Zr2Ti3Si4 in P21/c / r2SCAN / atomic volume: 16 Å³ per atom
Cs2CuNbS4 in Fddd / r2SCAN+rVV10 / magnitude of e²qQ/h at the Cu site: 7.70 MHz / position of the highest-frequency peak in the copper NQR spectrum: 3.87 MHz / V_zz at the Nb nucleus: -5.65 ×10²¹ V/m² / electric field gradient asymmetry η at the niobium nucleus: 0.38 / magnitude of e²qQ/h at the Nb site: 43.8 MHz / position of the highest-frequency peak in the niobium NQR spectrum: 7.20 MHz